{"compound": "product complex of the gas-phase protolysis Nb((CH3)3CN)(N(CH3)2)3 + (CH3)2NNH2 → Nb(CH3N(CH3)NH)((CH3)3CN)(N(CH3)2)2 + HN(CH3)2", "system": "spin singlet", "method": "ωB97X-D3(BJ)", "Nb-N distance (bond that the reaction breaks) [Å]": 2.37, "Nb-N Mayer bond order (bond that the reaction breaks)": 0.36, "H-N distance (bond that the reaction breaks) [Å]": 2.31, "H-N Mayer bond order (bond that the reaction breaks)": 0.00, "Nb-N distance (bond that the reaction forms) [Å]": 2.11, "Nb-N Mayer bond order (bond that the reaction forms)": 0.81}